{"formula": "gas-phase reaction SnH3(iBu) → SnH2 + isobutane", "xc": "ωB97M-V//PBE0-D3(BJ)", "remark": "not checked against measurements", "one-step enthalpic barrier at 298 K [kJ/mol]": 234.2, "GTS − G_reactants at 298 K and 1 bar, single step [kJ/mol]": 233, "GTS − G_reactants at 500 K and 1 bar, single step [kJ/mol]": 233, "GTS − G_reactants at 700 K and 1 bar, single step [kJ/mol]": 233}
{"formula": "aq. reaction producing H2O + SiCl(OSiH3)3 from HCl + Si(OH)(OSiH3)3", "case": "undissociated molecules at 1 mol/L in pure water, no explicit solvent", "xc": "r2SCAN-D4/SMD//B3LYP-D4", "remark": "checked against only a few measurements", "reaction free energy at 25 °C [kJ/mol]": 9.9}
{"formula": "acid dissociation [WO(C2O4)(OH)2(H2O)] ⇌ [WO2(C2O4)(OH)(H2O)]⁻ + H⁺ in water", "case": "ligand, in any protonation state: oxalate", "xc": "LC-ωPBE-D3(BJ)/SMD//B3LYP-D4 with no outer waters and a literature proton hydration energy", "remark": "the same calculation in ωB97M-V/SMD missed its lab check; the method's mean absolute error on like measurements is 4.1 log units", "−log₁₀ Ka (T = 25 °C)": -3.7}
{"formula": "IrSi(011) slab containing one Si_Ir antisite defect 0.6 Å from its Si-terminated surface", "case": "axes b < a < c, Si relaxes off the site", "xc": "BEEF-vdW on rescaled rev-vdW-DF2 geometries", "remark": "the same calculation in rev-vdW-DF2 missed its lab check on pure metals; metastable, as the impurity lies lower away from the site; reference state: a whole plane shifted sideways, so it may depend on the slab's size", "E_seg (vs. equivalent site 3.5 Å deep, negative when this site is preferred) [eV]": -0.53}
{"formula": "wurtzite Al0.67Sc0.33N with Ga on 8.33% of the cation sites", "case": "(0001) film at 0% biaxial strain, one quasi-random Al28Sc16Ga4N48 cell, uniform polarization reversal through the layered hexagonal structure", "xc": "r2SCAN meta-GGA", "remark": "the same calculation in r2SCAN+rVV10 missed its lab check; real films switch at far lower fields", "intrinsic coercive field from max. dE/dP along the path, forward switching [MV/cm]": 23.1, "backward intrinsic coercive field (maximum-slope estimate from the switching path) [MV/cm]": 23.3}
{"formula": "tetragonal (P42/nmc) Hf0.5Zr0.5O2 with Gd on 3.12% of the cation sites and F on 1.56% of the anion sites", "case": "stress-free, one quasi-random Zr16Hf15GdO63F cell", "xc": "DFT-LDA", "remark": "not checked against measurements", "average ion-clamped dielectric constant ε∞": 5.36}
{"formula": "clean monoclinic WO3(001) surface", "case": "etch step HCl(g) → Cl (on 1 W) + H (on 1 O) (HCl splitting its H-Cl bond, starting over W and O), 1.08 nm² cell", "xc": "r2SCAN+rVV10", "zero-point correction to the activation barrier from the adsorbed state [eV]": -0.05, "difference in zero-point vibrational energy between the transition state and the separated reactants [eV]": 0.01, "zero-point energy correction to the pre-reaction adsorption energy [eV]": 0.06, "reaction ZPE change, ΔZPE_rxn (product minus separated reactants) [eV]": 0.10}
{"formula": "Si-doped anatase TiO2 (3 Si replacing Ti per 8 f.u.)", "case": "one quasi-random cell, stress-free, space group P2", "xc": "r2SCAN+rVV10", "remark": "not checked against measurements", "mean Si–X distance (X = bonded atom) [Å]": 1.795, "min. Si bond length [Å]": 1.780, "Si effective coordination number": 6, "maximum Si displacement from the ideal position [Å]": 0.09, "mean Ti–X distance (X = bonded atom) [Å]": 1.934, "min. Ti bond length [Å]": 1.897}
{"formula": "single Cs atom on freestanding 1H-WSe2 monolayer with an Se divacancy formed by removing the top and bottom Se atoms of one column", "case": "where it lands", "xc": "r2SCAN+rVV10", "remark": "this method missed its lab check", "out-of-plane distance from the centre plane of the sheet [Å]": 3.76}
{"formula": "CoSi2", "case": "B step (close-packed, with a triangular microfacet) on the (111) surface, fluorite structure, unreconstructed, terrace ending in a whole Si-Co-Si layer, one layer high, from the vicinal (331) surface with terraces 7.6 Å wide, second lowest-energy edge termination in PBEsol at midway chemical potentials, whose least coordinated atom is Si with 4 neighbours, with 1 more Si atom per period than the crystal and its terraces would have", "xc": "r2SCAN+rVV10 on rescaled PBEsol geometries", "remark": "this method missed its lab check", "step-edge formation energy per repeat (Δμ at the centre of the window between the elemental limits) [meV]": 1271, "step energy per unit length at chemical potentials midway between the pure-element limits [meV/Å]": 338.6, "step energy per repeat unit under Co-rich conditions (Δμ_Co = 0 relative to elemental Co) [meV]": 1595, "step energy per repeat unit under Si-rich conditions (Δμ_Si = 0 relative to elemental Si) [meV]": 946}
{"formula": "Y-substituted polar orthorhombic ZrO2 with Y on 6.25% of cation sites and 1.56% of the O sites vacant to compensate it", "case": "stress-free, one quasi-random Zr30Y2O63 cell, single domain, axis 1 the long one and 3 along the polarization as counted from fluorite", "xc": "HSE06 hybrid DFT", "remark": "not checked against measurements", "elastic modulus C44 [GPa]": 83, "elastic modulus C55 [GPa]": 70, "elastic modulus C66 [GPa]": 107}
{"formula": "the aqueous reaction HF + GeH4 → GeH3F + H2", "case": "undissociated molecules at 1 mol/L in pure water, no explicit solvent", "xc": "LC-ωPBE-D3(BJ)/SMD//B3LYP-D4", "remark": "checked against only a few measurements; the continuum hydrates HF too weakly", "reaction free energy at 25 °C [kJ/mol]": -26.1}